Simulation summary

bare monoclinic HfO2(-111), C atom (bonded to H and 2 C; one of 2 alike) of intact adsorbed thiophene, coverage 0.76 per nm²
functional: PBEsol ΔSCF on r²SCAN+rVV10 geometries
remark: not checked against measurements
core-level C 1s binding-energy shift (relative to C bonded to H and 2 C in gaseous thiophene): -0.21 eV